Computed values

Formula & Space group & Case & Method & Remark & Result \\
\hline
AgMnO2 & P63/mmc & - & PET-OMat-S (machine-learned potential) & doubtful: it relaxed to a cell whose proportions differ from the given one's by over 8% & cell volume per atom 13 Å3/atom \\
Fe2Co3Pt3 & P-4m2 & - & DFT-PBE & - & total magnetic moment per atom 1.5 μB/atom \\
HfTiGe2Si2 & F222 & (1,1) superlattice & LAK & doubtful: it includes the strain energy of another functional's geometry & enthalpy of formation -0.3 eV per atom \\
Rb2Li2SeS & Pmm2 & (3,3) superlattice & DFT-PBEsol & - & enthalpy of formation -1.2 eV per atom \\
SnGeSi4 & I-4m2 & 1 + 1 superlattice & PET-OMat-S (machine-learned potential) & - & bulk modulus B_0 70 GPa \\
WC-type tantalum(III) nitride & - & - & RPBE & - & D(E) averaged from about 0.4 eV below to about 0.4 eV above E_F 0.055 states/eV per atom \\
FeCuNi2 & P2/m & - & SevenNet-0 (machine-learned potential) & - & bulk modulus B_0 176 GPa \\
Ti2WMoSi4 & Pmm2 & - & PET-MAD-S 1.6 (machine-learned potential) & - & cell volume per atom 15 Å3/atom \\